Calculated properties

DFT (r2SCAN) gives Li9Sn2Si (space group P2/m) an E_f of -0.37 eV/atom.
DFT (r2SCAN) gives CrVO₄ (space group Pnc2, No. 30) an E_f of -2.47 eV/atom.
DFT (r2SCAN) gives MnSn (space group P4/mmm, No. 123) an E_f of 0.08 eV/atom.
hybrid DFT (HSE06) predicts that LuOF (space group P2₁/c, No. 14) has an E_f of -3.98 eV/atom.